formula & symmetry & functional & mass per unit volume [g/cm3] & E$_{hull}$ (compound itself excluded from the hull) [meV atom⁻¹] & atomisation energy per atom [eV/atom] \\
\hline
hexagonal RhTeI & P6$_{3}$mc & r2SCAN+rVV10 & 7.13 & 23 & 3.66 \\